Computed values

Crystal & Symmetry & Theory & Result \\
\hline
zinc-blende ZnSe & - & r2SCAN & one-dimensional rms displacement of Zn atoms at 298 K 0.111 Å; one-dimensional rms displacement of Se atoms at 298 K 0.095 Å \\
CuBSeS & Cc & r2SCAN & one-dimensional rms displacement of Cu atoms at 298 K 0.099 Å; one-dimensional rms displacement of B atoms at 298 K 0.078 Å; one-dimensional rms displacement of Se atoms at 298 K 0.071 Å; one-dimensional rms displacement of S atoms at 298 K 0.072 Å \\
ordered BaZr₀.₅Ti₀.₅O₃ & Fm3̄m & r2SCAN & one-dimensional rms displacement of Ba atoms at 298 K 0.075 Å; one-dimensional rms displacement of Zr atoms at 298 K 0.058 Å; one-dimensional rms displacement of Ti atoms at 298 K 0.066 Å; one-dimensional rms displacement of O atoms at 298 K 0.082 Å \\
La₃Y₂Ga₃O₁₂ & Ia3̄d & r2SCAN & one-dimensional rms displacement of La atoms at 298 K 0.070 Å; one-dimensional rms displacement of Y atoms at 298 K 0.068 Å; one-dimensional rms displacement of Ga atoms at 298 K 0.067 Å; one-dimensional rms displacement of O atoms at 298 K 0.080 Å \\
Fe₂O₂(TeO₃) & P2₁/c & r²SCAN+U & one-dimensional rms displacement of Fe atoms at 298 K 0.069 Å; one-dimensional rms displacement of Te atoms at 298 K 0.071 Å; one-dimensional rms displacement of O atoms at 298 K 0.083 Å \\
Hg₂SiTe₄ & I4̄ & r²SCAN+rVV10 & one-dimensional rms displacement of Hg atoms at 298 K 0.160 Å; one-dimensional rms displacement of Si atoms at 298 K 0.112 Å; one-dimensional rms displacement of Te atoms at 298 K 0.122 Å \\
Co₂(OH)₃Br & C2/m & r²SCAN+U & one-dimensional rms displacement of Co atoms at 298 K 0.096 Å; one-dimensional rms displacement of O atoms at 298 K 0.101 Å; one-dimensional rms displacement of H atoms at 298 K 0.168 Å; one-dimensional rms displacement of Br atoms at 298 K 0.107 Å \\
Ca₄SbPO & I4mm & r2SCAN & one-dimensional rms displacement of Ca atoms at 298 K 0.108 Å; one-dimensional rms displacement of Sb atoms at 298 K 0.087 Å; one-dimensional rms displacement of P atoms at 298 K 0.096 Å; one-dimensional rms displacement of O atoms at 298 K 0.088 Å \\